DFT results

Calculations on AlMo2Sc2C2Cl in P63/mmc with DFT-PBEsol yield a D_calc of 5.53 g cm⁻³, a ΔE vs. competing phases of 97 meV per atom and an electronic DOS g(E_F) of 0.45 per eV per atom. With DFT-r2SCAN, we obtain for Cu8Ca7BaN8 in I-4m2 a D_calc of 4.57 g cm⁻³, a ΔE vs. competing phases of 34 meV per atom and a cohesive energy of the solid of 4.19 eV atom⁻¹. Calculations on CuNaS in P63/mmc with DFT-r2SCAN yield a D_calc of 3.72 g cm⁻³, a ΔE vs. competing phases of 11 meV per atom and a cohesive energy of the solid of 3.44 eV atom⁻¹. With r2SCAN+rVV10, we obtain for Bi2AlHf4N2 in P63/mmc a D_calc of 11.80 g cm⁻³, a ΔE vs. competing phases of 70 meV per atom, a cohesive energy of the solid of 6.03 eV atom⁻¹ and an electronic DOS g(E_F) of 0.29 per eV per atom. Calculations on Be3AgNi8Si4 in Pm-3m with DFT-r2SCAN yield a D_calc of 7.12 g cm⁻³, a cohesive energy of the solid of 4.76 eV atom⁻¹ and an electronic DOS g(E_F) of 0.416 per eV per atom. Calculations on BeSr2SiH2 in P63/mmc with r2SCAN+rVV10 yield a D_calc of 3.15 g cm⁻³, a ΔE vs. competing phases of 55 meV per atom, a cohesive energy of the solid of 3.36 eV atom⁻¹ and an electronic DOS g(E_F) of 0.13 per eV per atom. Calculations on PtPdCu2O4 in Pnnm with DFT-r2SCAN yield a D_calc of 8.76 g cm⁻³, a ΔE vs. competing phases of -5 meV per atom and a cohesive energy of the solid of 4.31 eV atom⁻¹. With DFT-r2SCAN, we obtain for Hf2Y2Ba3Si16N28 in P3m1 a D_calc of 4.93 g cm⁻³, a ΔE vs. competing phases of 37 meV per atom and a cohesive energy of the solid of 6.04 eV atom⁻¹.